We ran TASK on Na2CdI4 (Cmmm, no. 65) (remark: doubtful) and found that its hole effective mass (harmonic mean over directions) is 1.179 m_e.
When SnPb3Se2Te2 (R3m, no. 160) is calculated with DFT-r2SCAN (remark: doubtful), the hole effective mass (harmonic mean over directions) is 0.101 m_e.
We ran r2SCAN+rVV10 on Ba2GeO4 (Fddd) and found that its hole effective mass (harmonic mean over directions) is 2.006 m_e.
When InB4P4Sb (I-4, no. 82) is calculated with DFT (LDA), the hole effective mass (harmonic mean over directions) is 0.463 m_e.
We ran DFT-PBEsol on NaLiBe2Sb2 (P-3m1, no. 164) and found that its hole effective mass (harmonic mean over directions) is 0.299 m_e, its Voigt–Reuss–Hill shear modulus is 25.58 GPa, its E_VRH is 62.92 GPa, its stiffness matrix element C11 is 123.6 GPa and its stiffness matrix element C12 is 23.52 GPa.
When B2GaAl2N5 (I-4m2) is calculated with revTPSS, the hole effective mass (harmonic mean over directions) is 0.694 m_e.
When Na2BiIO6 (Fm-3m, no. 225) is calculated with DFT-PBEsol (remark: doubtful: two programs disagree under PBEsol), the hole effective mass (harmonic mean over directions) is 0.587 m_e.
When Sn4O2F2IBr (Cmm2, no. 35) is calculated with SG4, the hole effective mass (harmonic mean over directions) is 1.232 m_e.
We ran rev-vdW-DF2 on CaZn2P2 (P-3m1) and found that its hole effective mass (harmonic mean over directions) is 0.213 m_e.
We ran DFT-PBEsol on MgGeN2 (I-42d, no. 122) and found that its hole effective mass (harmonic mean over directions) is 0.535 m_e, its Voigt–Reuss–Hill shear modulus is 79.40 GPa, its E_VRH is 203.9 GPa, its stiffness matrix element C11 is 246.6 GPa and its stiffness matrix element C12 is 101.8 GPa.
We ran DFT-r2SCAN on MgHgZn2Se4 (P-4m2) and found that its hole effective mass (harmonic mean over directions) is 0.305 m_e.
We ran vdW-DF on Cd2SbAsS4Br2 (Cm, no. 8) and found that its hole effective mass (harmonic mean over directions) is 1.052 m_e.